| Compound | Space group | System | Method | Remark | Reduction of the lattice thermal conductivity at 300 K [%] | Added thermal resistivity at 300 K [m K/kW] |
|---|---|---|---|---|---|---|
| 2H-AlN | - | Zr(Al) center, charge state +1, free-carrier scattering neglected, defect concentration 1 × 10²⁰ cm⁻³, directionally averaged | HSE06 (partly with r2SCAN force constants) + T-matrix and Boltzmann transport | the same calculation in r2SCAN missed its lab check on dopants that give free carriers; the defect's scattering is probably a little low | 59 | 4.2 |
| C | Fd-3m | Cl on C's site, charge -1, 2 unpaired electrons, no free-carrier scattering, 1e20 defects/cm³ | HSE06 (partly with r2SCAN force constants) + T-matrix and Boltzmann transport | the same calculation in r2SCAN missed its lab check on dopants that give free carriers; leaves out scattering by the defect's spin or reorientation; from a small supercell, whose images affect the defect strongly | 75 | 1.2 |
| zinc-blende InAs | - | Se(As) center, defect charge +1, concentration 1e20 cm⁻³, carrier-phonon scattering not included | PBEsol (partly with r2SCAN force constants) + T-matrix and Boltzmann transport | the same calculation in r2SCAN missed its lab check on dopants that give free carriers; the defect's scattering is probably a little low; the host's gap nearly or wholly closes in this functional | 13 | 7.1 |
| 3C-SiC | F-43m | Ni on Si's site, charge -1, 3 unpaired electrons, no free-carrier scattering, 1e20 defects/cm³ | r2SCAN + T-matrix and Boltzmann transport | this method missed its lab check on dopants that give free carriers; the defect's scattering is probably a little low; leaves out scattering by the defect's spin or reorientation; may not be converged in the phonon mesh | 49 | 1.9 |
| ZnInGaO4 (zinc indium gallium oxide) | R3m, No. 160 | vanadium at the indium position, ordered approximant, 1e20 defects/cc, each with charge +2, excl. free-carrier scattering, directional avg. | r2SCAN + T-matrix and Boltzmann transport | this method missed its lab check on dopants that give free carriers; the defect's scattering is probably a little low; the change in the bonds probably reaches beyond the atoms calculated; the real, disordered material conducts heat much less well; probably a little high, from the phonon mesh | 24 | 13 |
| beta-Ga2O3 | C2/m, No. 12 | Hf(Ga) center, 1×10²⁰ defects per cm³ on octahedral gallium sites, each of charge +1, ignoring scattering by free electrons and holes, mean over crystal directions | r2SCAN + T-matrix and Boltzmann transport | this method missed its lab check on dopants that give free carriers; the defect's scattering is probably a little low; probably a little high, from the phonon mesh | 22 | 15 |
| alpha-Al2O3 | R-3c, No. 167 | Hf(Al) center, charge state +1, free-carrier scattering neglected, defect concentration 1 × 10²⁰ cm⁻³, directionally averaged | PBEsol (partly with r2SCAN force constants) + T-matrix and Boltzmann transport | the same calculation in r2SCAN missed its lab check on dopants that give free carriers; the defect's scattering is probably a little low; may not be converged in the phonon mesh | 32 | 13 |
| wurtzite GaN | P63mc | Mo on Ga's site, charge +1, 2 unpaired electrons, no free-carrier scattering, 1e20 defects/cm³, averaged over directions | r2SCAN + T-matrix and Boltzmann transport | this method missed its lab check on dopants that give free carriers; the defect's scattering is probably a little low; leaves out scattering by the defect's spin or reorientation | 41 | 2.9 |
| Si-I | - | Li(i) center, defect charge +1, concentration 1e20 cm⁻³, carrier-phonon scattering not included | PBEsol (partly with r2SCAN force constants) + T-matrix and Boltzmann transport | the same calculation in r2SCAN missed its lab check on dopants that give free carriers | 14 | 1.3 |
| zinc-blende GaAs | F-43m | Cr on Ga's site, charge -1, 4 unpaired electrons, no free-carrier scattering, 1e20 defects/cm³ | HSE06 (partly with r2SCAN force constants) + T-matrix and Boltzmann transport | the same calculation in r2SCAN missed its lab check on dopants that give free carriers; the defect's scattering is probably a little low; leaves out scattering by the defect's spin or reorientation; rough, as its electronic state depends on the k-points | 60 | 33 |
| MgO | Fm-3m | As on Mg's site, charge +3, no free-carrier scattering, 1e20 defects/cm³ | PBEsol (partly with r2SCAN force constants) + T-matrix and Boltzmann transport | the same calculation in r2SCAN missed its lab check on dopants that give free carriers; the defect's scattering is probably a little low | 27 | 7.0 |
| c-In2O3 | - | H(O) center, defect charge +1, concentration 1e20 cm⁻³, carrier-phonon scattering not included | PBEsol (partly with r2SCAN force constants) + T-matrix and Boltzmann transport | the same calculation in r2SCAN missed its lab check on dopants that give free carriers; the defect's scattering is probably a little low; rough, as an atom is too loosely held to be harmonic | 23 | 23 |
| BN | F-43m, No. 216 | P(i) center, defect charge +1, concentration 1e20 cm⁻³, carrier-phonon scattering not included | PBEsol (partly with r2SCAN force constants) + T-matrix and Boltzmann transport | the same calculation in r2SCAN missed its lab check on dopants that give free carriers; the defect's scattering is probably a little low | 72 | 2.9 |
| zinc-blende Ge0.5Si0.5 | - | B(Si) center, ordered model, q = -1, n_def = 1×10²⁰ cm⁻³, without phonon-carrier scattering | PBEsol (partly with r2SCAN force constants) + T-matrix and Boltzmann transport | the same calculation in r2SCAN missed its lab check on dopants that give free carriers; the real, disordered material conducts heat much less well | 21 | 2.4 |